{"compound": "bismuth diselenide", "space_group": "C2/m", "system": "n-type conduction", "method": "HSE06 + spin-orbit coupling", "max. power factor/τ (T = 300 K) [×10¹⁰ W/(m K² s)]": 9.1, "max. power factor/τ (T = 600 K) [×10¹⁰ W/(m K² s)]": 22, "max. power factor/τ (T = 900 K) [×10¹⁰ W/(m K² s)]": 32}
{"compound": "GeIO₆Rb", "space_group": "P312", "system": "hole carriers", "method": "HSE06 + spin-orbit coupling", "remark": "The holes are so heavy that they may hop rather than move in bands, which the calculation assumes", "max. power factor/τ (T = 300 K) [×10¹⁰ W/(m K² s)]": 11, "max. power factor/τ (T = 600 K) [×10¹⁰ W/(m K² s)]": 9.7, "max. power factor/τ (T = 900 K) [×10¹⁰ W/(m K² s)]": 8.9}
{"compound": "monoclinic SiP2O7", "space_group": "P21/c", "system": "electrons", "method": "r²SCAN + spin-orbit coupling", "max. power factor/τ (T = 300 K) [×10¹⁰ W/(m K² s)]": 3.0, "max. power factor/τ (T = 600 K) [×10¹⁰ W/(m K² s)]": 8.8, "max. power factor/τ (T = 900 K) [×10¹⁰ W/(m K² s)]": 15}
{"compound": "La₂MoO₆", "space_group": "I4₁/acd", "system": "hole carriers", "method": "r²SCAN + spin-orbit coupling", "max. power factor/τ (T = 300 K) [×10¹⁰ W/(m K² s)]": 26, "max. power factor/τ (T = 600 K) [×10¹⁰ W/(m K² s)]": 33, "max. power factor/τ (T = 900 K) [×10¹⁰ W/(m K² s)]": 32}
{"compound": "zinc nitride fluoride", "space_group": "Pna2₁", "system": "hole carriers", "method": "r²SCAN + spin-orbit coupling", "max. power factor/τ (T = 300 K) [×10¹⁰ W/(m K² s)]": 15, "max. power factor/τ (T = 600 K) [×10¹⁰ W/(m K² s)]": 30, "max. power factor/τ (T = 900 K) [×10¹⁰ W/(m K² s)]": 38}
{"compound": "pentafluorophenylsilver", "space_group": "Cmcm", "system": "hole carriers", "method": "r²SCAN + spin-orbit coupling", "max. power factor/τ (T = 300 K) [×10¹⁰ W/(m K² s)]": 8.0, "max. power factor/τ (T = 600 K) [×10¹⁰ W/(m K² s)]": 17, "max. power factor/τ (T = 900 K) [×10¹⁰ W/(m K² s)]": 21}
{"compound": "O₆SrWZr", "space_group": "P-31c", "system": "hole carriers", "method": "r²SCAN + spin-orbit coupling", "max. power factor/τ (T = 300 K) [×10¹⁰ W/(m K² s)]": 14, "max. power factor/τ (T = 600 K) [×10¹⁰ W/(m K² s)]": 17, "max. power factor/τ (T = 900 K) [×10¹⁰ W/(m K² s)]": 17}
{"compound": "AuCoSe₂", "space_group": "R-3m", "system": "n-type conduction", "method": "r²SCAN + spin-orbit coupling", "remark": "The undoped crystal's own electrons and holes change the coefficient by 10 μV/K or more up to 10²⁰ per cm³ at 300 K, up to 10²⁰ at 600 K and up to 10²¹ at 900 K, and the second set's often at heavier doping and lower temperature too. Those values hang on the overlap, and on giving electrons and holes the same relaxation time. r2SCAN can close a real gap. HSE06 gives these bands a gap of 0.36 eV", "max. power factor/τ (T = 300 K) [×10¹⁰ W/(m K² s)]": 14, "max. power factor/τ (T = 600 K) [×10¹⁰ W/(m K² s)]": 50, "max. power factor/τ (T = 900 K) [×10¹⁰ W/(m K² s)]": 88}
{"compound": "Mo₃Te₃Tl", "space_group": "P6₃/m", "system": "hole carriers", "method": "HSE06 + spin-orbit coupling", "max. power factor/τ (T = 300 K) [×10¹⁰ W/(m K² s)]": 4.5, "max. power factor/τ (T = 600 K) [×10¹⁰ W/(m K² s)]": 0.43, "max. power factor/τ (T = 900 K) [×10¹⁰ W/(m K² s)]": 0.0053}
{"compound": "In₂S₂Se₂Zn", "space_group": "P1", "system": "n-type conduction", "method": "r²SCAN + spin-orbit coupling", "max. power factor/τ (T = 300 K) [×10¹⁰ W/(m K² s)]": 1.7, "max. power factor/τ (T = 600 K) [×10¹⁰ W/(m K² s)]": 4.6, "max. power factor/τ (T = 900 K) [×10¹⁰ W/(m K² s)]": 8.1}
{"compound": "strontium pyroniobate", "space_group": "Cmcm", "system": "n-type conduction", "method": "HSE06 + spin-orbit coupling", "max. power factor/τ (T = 300 K) [×10¹⁰ W/(m K² s)]": 4.1, "max. power factor/τ (T = 600 K) [×10¹⁰ W/(m K² s)]": 9.4, "max. power factor/τ (T = 900 K) [×10¹⁰ W/(m K² s)]": 20}
{"compound": "strontium zinc tungstate", "space_group": "Fm-3m", "system": "hole carriers", "method": "r²SCAN + spin-orbit coupling", "max. power factor/τ (T = 300 K) [×10¹⁰ W/(m K² s)]": 49, "max. power factor/τ (T = 600 K) [×10¹⁰ W/(m K² s)]": 98, "max. power factor/τ (T = 900 K) [×10¹⁰ W/(m K² s)]": 120}
{"compound": "GeIn₂Li₂S₆", "space_group": "Cc", "system": "n-type conduction", "method": "r²SCAN + spin-orbit coupling", "max. power factor/τ (T = 300 K) [×10¹⁰ W/(m K² s)]": 2.7, "max. power factor/τ (T = 600 K) [×10¹⁰ W/(m K² s)]": 7.6, "max. power factor/τ (T = 900 K) [×10¹⁰ W/(m K² s)]": 13}
{"compound": "Ge₂O₆Ti", "space_group": "C2/c", "system": "n-type conduction", "method": "HSE06 + spin-orbit coupling", "max. power factor/τ (T = 300 K) [×10¹⁰ W/(m K² s)]": 8.2, "max. power factor/τ (T = 600 K) [×10¹⁰ W/(m K² s)]": 14, "max. power factor/τ (T = 900 K) [×10¹⁰ W/(m K² s)]": 16}
{"compound": "Cd₃HgS₄", "space_group": "Pmn2₁", "system": "n-type conduction", "method": "r²SCAN + spin-orbit coupling", "max. power factor/τ (T = 300 K) [×10¹⁰ W/(m K² s)]": 1.4, "max. power factor/τ (T = 600 K) [×10¹⁰ W/(m K² s)]": 3.9, "max. power factor/τ (T = 900 K) [×10¹⁰ W/(m K² s)]": 7.1}
{"compound": "InAsSe", "space_group": "Pnma", "system": "holes", "method": "r²SCAN + spin-orbit coupling", "remark": "The undoped crystal's own electrons and holes change the coefficient by 10 μV/K or more up to 10¹⁸ per cm³ at 900 K, and the second set's often at heavier doping and lower temperature too. Those values hang on the gap, and on giving electrons and holes the same relaxation time. r2SCAN usually makes a gap too narrow. HSE06 gives these bands a gap of 1.22 eV", "max. power factor/τ (T = 300 K) [×10¹⁰ W/(m K² s)]": 13, "max. power factor/τ (T = 600 K) [×10¹⁰ W/(m K² s)]": 28, "max. power factor/τ (T = 900 K) [×10¹⁰ W/(m K² s)]": 37}